First-principles data

When neutral molybdenum on the rhodium site (MoRh) (next to 2 Mo and 10 Rh) in MoRh7 (Fm-3m) (32-atom cell) is calculated with DFT-r2SCAN, the density of states within about 0.4 eV of the Fermi energy is 1.046 states/eV per atom.
When SrRh2Ga2 (Cmme) is calculated with HSE12, the density of states within about 0.4 eV of the Fermi energy is 0.292 states/eV per atom.
We ran DFT-r2SCAN on P substituting for Co in PtCoO2 (R-3m) (1 in 7) and found that its density of states within about 0.4 eV of the Fermi energy is 0.351 states/eV per atom, its spin polarization near the Fermi level is 56.84 %, its total spin moment per cell is 1.707 μ_B and its max. atomic spin moment ms is 0.302 μ_B.
We ran DFT (LDA) on Pt2CuGa (P4/mmm) and found that its density of states within about 0.4 eV of the Fermi energy is 0.230 states/eV per atom.
We ran r2SCAN-L on a neutral vacancy on the strontium sublattice (VSr) (5-fold site) in Sr5Al6 (P-6m2) (33-atom cell) and found that its density of states within about 0.4 eV of the Fermi energy is 0.658 states/eV per atom.
When a neutral native titanium interstitial (Ti_i) in ZrTiCSe (P63mc) (32-atom cell) is calculated with DFT (LDA), the density of states within about 0.4 eV of the Fermi energy is 0.411 states/eV per atom.
When substitutional bismuth on the sulfur site (BiS) (next to 1 Mo and 2 Ti) in TiMo3S2Se6 (Cm) (1 in 4) is calculated with SCAN+rVV10, the density of states within about 0.4 eV of the Fermi energy is 0.293 states/eV per atom.
When substitutional gold on the mercury site (AuHg) (4-fold site) in Cs5Hg19 (I4/m) (1 in 19) is calculated with DFT-r2SCAN, the density of states within about 0.4 eV of the Fermi energy is 0.359 states/eV per atom.
When substitutional molybdenum on the vanadium site (Mo_V) in ZrNbV4 (F-43m) (1 in 16) is calculated with rMS-RPBEl, the density of states within about 0.4 eV of the Fermi energy is 1.456 states/eV per atom.
We ran DFT (LDA) on a neutral vacancy on the sulfur sublattice (VS) (site 5 of 6) in ordered SnS1.5Se0.25Te0.25 (P3m1) (36-atom cell) and found that its density of states within about 0.4 eV of the Fermi energy is 0.167 states/eV per atom.
When substitutional gold on the silver site (AuAg) in ScPd9Ag2 (P4/mmm) (1 in 8) is calculated with DFT-r2SCAN, the density of states within about 0.4 eV of the Fermi energy is 0.824 states/eV per atom.
We ran r2SCAN+D4 on neutral interstitial carbon (C_i) in SrZnBi2 (I4/mmm) (32-atom cell) and found that its density of states within about 0.4 eV of the Fermi energy is 0.236 states/eV per atom.
When LaAg2Si2 (I4/mmm) is calculated with r2SCAN+SOC, the density of states within about 0.4 eV of the Fermi energy is 0.256 states/eV per atom.
We ran DFT-PBEsol on HfZr12Al3 (P4/mmm) and found that its density of states within about 0.4 eV of the Fermi energy is 1.053 states/eV per atom.
When NbPd2Al (P4/mmm) is calculated with HISS, the density of states within about 0.4 eV of the Fermi energy is 0.473 states/eV per atom.
When neutral palladium on the gold site (PdAu) in PdAuO2 (P63/mmc) (32-atom cell) is calculated with DFT-HSE06, the density of states within about 0.4 eV of the Fermi energy is 0.436 states/eV per atom.
We ran DFT-HSE06 on La2Cu4Ga3Sn (C222) and found that its density of states within about 0.4 eV of the Fermi energy is 0.433 states/eV per atom.
We ran DFT-HSE06 on a neutral vacancy on the lanthanum sublattice (VLa) (next to 2 Ge, 3 P and 1 Se) in La4GeP2Se (P2/m) (32-atom cell) and found that its density of states within about 0.4 eV of the Fermi energy is 0.302 states/eV per atom.
We ran mBEEF on YZnAl (P-62m) and found that its density of states within about 0.4 eV of the Fermi energy is 0.428 states/eV per atom.
When substitutional copper on the cobalt site (CuCo) (site 8 of 8) in Ir3Rh5Co8 (P3m1) (12.5% Cu) is calculated with DFT-r2SCAN, the density of states within about 0.4 eV of the Fermi energy is 0.940 states/eV per atom, the spin polarization near the Fermi level is -26.67 %, the total spin moment per cell is 15.35 μ_B and the max. atomic spin moment ms is 2.132 μ_B.
We ran DFT-PBEsol on a neutral vacancy on the oxygen sublattice (VO) in BaOsBiO6 (P312) (27-atom cell) and found that its density of states within about 0.4 eV of the Fermi energy is 0.362 states/eV per atom, its spin polarization near the Fermi level is 36.38 %, its total spin moment per cell is 4.928 μ_B and its max. atomic spin moment ms is 0.972 μ_B.
When SrCa2YPd (P2/m) is calculated with DFT-PBEsol, the density of states within about 0.4 eV of the Fermi energy is 0.875 states/eV per atom.
We ran r2SCAN+rVV10 on neutral indium on the cobalt site (InCo) in CoCuIn2 (P4/mmm) (32-atom cell) and found that its density of states within about 0.4 eV of the Fermi energy is 0.326 states/eV per atom, its spin polarization near the Fermi level is 0.88 %, its total spin moment per cell is 1.119 μ_B and its max. atomic spin moment ms is 1.097 μ_B.
We ran r2SCAN+D3(BJ)-ATM on Rh2Pt7 (P-31m) and found that its density of states within about 0.4 eV of the Fermi energy is 1.515 states/eV per atom.
When substitutional bromine on the tellurium site (BrTe) in TaSiTe (P4/nmm) (1 in 8) is calculated with rVV10, the density of states within about 0.4 eV of the Fermi energy is 0.483 states/eV per atom.
We ran DFT (LDA) on a neutral Zr vacancy in YZrSb (I4/mmm) (30-atom cell) and found that its density of states within about 0.4 eV of the Fermi energy is 0.970 states/eV per atom.
When Ru2Rh3CoAl6 (I4/mmm) is calculated with HSEsol (remark: doubtful), the density of states within about 0.4 eV of the Fermi energy is 0.193 states/eV per atom.
We ran TM on C54 TiSi2 (Fddd) and found that its density of states within about 0.4 eV of the Fermi energy is 0.367 states/eV per atom.
When substitutional germanium on the selenium site (GeSe) (site 1 of 4) in 4Ha-tantalum diselenide (1 in 24) is calculated with optB88-vdW, the density of states within about 0.4 eV of the Fermi energy is 0.659 states/eV per atom.
We ran DFT-PBEsol on neutral interstitial helium (He_i) in MgLa2Pd2 (P4/mbm) (30-atom cell) and found that its density of states within about 0.4 eV of the Fermi energy is 0.661 states/eV per atom.
When Ni6Au2SnPb11 (Pm) is calculated with DFT-HSE06, the density of states within about 0.4 eV of the Fermi energy is 0.385 states/eV per atom.
We ran rSCAN on substitutional gold on the platinum site (AuPt) in PtAg3 (Pm-3m) (1 in 8) and found that its density of states within about 0.4 eV of the Fermi energy is 0.260 states/eV per atom.